At the RPBE//r²SCAN+rVV10 level, the reaction Cl* + H* → HCl(g) (recombinative desorption; both atoms leave one Si atom) with both atoms from the first of two neighbouring top atoms that aren't dimerised (SiH-Cl and SiH-H) on otherwise H-covered silicon(001)-2×1, strained by +3.0% in-plane (A = 2.51 nm² per surface cell) (remark: not checked against measurements) shows a reaction energy ΔEr to the isolated products of 1.97 eV, a pre-desorption reaction energy (to adsorbed products) of 1.94 eV and an energy cost of desorbing the gaseous product from the surface of 0.03 eV.
At the one-shot HSE06 on r²SCAN+rVV10 orbitals and geometries level, a freestanding Hf0.5Zr0.5O2 membrane with (010) faces and 5 cation layers, derived from the antipolar orthorhombic Pbca polymorph (indexing cell: 10.0 × 5.2 × 5.1 Å, cation order: alternating Hf/Zr planes, adsorbates: none) (remark: not checked against measurements) shows a surface energy σ (mean of both faces) of 1.7 J/m^2, an energy measured from that of the bulk P21/c monoclinic structure of 579.0 meV per cation and an E(parent bulk) − E(monoclinic P21/c bulk) of 54.8 meV per cation.
At the r²SCAN+rVV10 level, the reaction Al* + 3 F* + Hhfac(g) → Al vacancy + AlF2(hfac)(g) + HF(g) at a top Al atom (originally bonded to 5 F) on alpha-AlF3(11-20) (surface area of 1.39 nm² per cell) (remark: this method missed its lab check on which materials etch) shows an overall reaction energy per atom removed of 3.33 eV.
At the GGA-PBEsol level, wurtzite GaN with Y on 16.7% of the cation sites (stress-free, one quasi-random Ga40Y8N48 cell) (remark: not checked against measurements) shows a longitudinal acoustic velocity along c (open circuit) of 6.93 km/s.
At the r²SCAN+rVV10 level, the reaction O-H* + Mo(cht)(CO)3 → O-Mo(CO)3(cht·H)* (Mo(cht)(CO)3 = tricarbonyl(cycloheptatriene)molybdenum) at a full inhibitor layer of butylphosphonic acid (bound by BuPO3H2 + OH* → PC4H10O3* + H2O; 3.4 per nm²), less one molecule per cell, on amorphous SiO2 with 4.1 OH/nm² (A = 1.45 nm² per cell) (remark: one patch of a glass that a learned potential made; the slab has a lower form) shows a Bader net atomic charge of the reacting O at the saddle point of -1.51 e, a Bader net atomic charge of the reacting H at the saddle point of 0.38 e, a Bader net atomic charge of the reacting Mo at the saddle point of 1.55 e and a Bader net atomic charge of the reacting C at the saddle point of -0.25 e.
At the rev-vdW-DF2 level, the reaction SiHF* → SiH* + F* on Ru(0001) (remark: this method missed its lab check; a bond is so stretched that an adsorbate may be little more than its pieces; the barrier may be far too high, as the path may not begin at the reactant's lowest pose) shows an activation energy from the adsorbed reactant of 1.51 eV.
According to CCSD(T)//PBE0-D3(BJ), the gas-phase reaction WOF → WO + F (remark: spin-orbit coupling is treated only roughly; a ground state's spin is unsure) has a ΔrH(298 K) of 557.0 kJ/mol.
According to r²SCAN, an O atom (bonded to 2 In and 2 Zn; 2.70 Å from the defect) at an O vacancy (charge 0; the missing O was bonded to 3 In and 1 Zn; nearest metals Zn at 1.6 Å, In at 1.6 Å, In at 2.3 Å, In at 2.5 Å and Ga at 3.6 Å) in amorphous InGaZnO4 (remark: such values missed their lab check; a learned potential made the glass; the sign means little, as η is near 1) has a C_Q (e²qQ/h) of ¹⁷O of 2.68 MHz and an EFG tensor asymmetry of 0.98.
At the TASK on r²SCAN geometries level, N-doped Si (Fd-3m, 9.2×10²⁰ cm⁻³, 1.85 at.% substitutional N) (neutral dopant in a 3m configuration, repeated periodically, cell clamped at the dopant-free r2SCAN lattice, SO coupling ignored) (remark: not checked against measurements; another form is close in energy, and other methods may prefer it) shows a N contribution to the conduction band minimum of 2.3 % and a conduction band edge spin splitting (minority minus majority) of 0.119 eV.
At the HSE06-D3(BJ)//r²SCAN+rVV10 level, the reaction Sn* + 4 F* + 2 Hacac(g) → Sn vacancy + SnF2(acac)2(g) + 2 HF(g) at a top Sn atom (originally bonded to 5 O and 1 F) on fluorinated rutile SnO2(110), with 9.3 F per nm² (1.29 nm² cell) (remark: r2SCAN+rVV10 missed its lab check on which materials etch; sensitive to the slab's thickness) shows an overall reaction energy per atom removed of 4.81 eV.
According to GGA-PBEsol, w-AlN with 33.3% Sc on the cation sublattice, ordered as complete columns parallel to c (lowest unconstrained ferroelectric switching pathway identified for 48 f.u., Al32Sc16N48 supercell, zero external stress) (remark: not checked against measurements) has a ΔEsw (switching barrier) of 72.3 meV per formula unit.
At the B2GP-PLYP-D3(BJ)//ωB97X-D3(BJ) level, gaseous GaH(NH2)2 (name: diamidohydridogallium) shows a vertical IE of 9.09 eV.